Calculated properties

* SbI3Cl5F3 (P1): PBEsol+D3 (remark: doubtful) CBM effective mass 1.95 mₑ
* ordered Hf₀.₅Ti₀.₅S₂ (P2₁2₁2): GLLB-SC (remark: doubtful) CBM effective mass 0.69 mₑ
* SrMgO₄ (P2₁/c): DFT (PBEsol) (remark: doubtful) CBM effective mass 1.17 mₑ
* boron nitride (BN) (Fmm2), 2D slab, number of layers: 2: non-SCC DFTB+LJ (tight binding) CBM effective mass 0.52 mₑ
* LaScAlGaO₆ (R3): DFT (PBEsol) (remark: doubtful) CBM effective mass 3.34 mₑ
* In₄SnGeSi₂O₁₄ (Cm): LAK CBM effective mass 0.32 mₑ
* Li₂BaCaH₆ (Fm-3m): r2SCAN meta-GGA CBM effective mass 0.45 mₑ
* MgCd₇S₄Te₂Se₂ (Pm): PW91 CBM effective mass 0.10 mₑ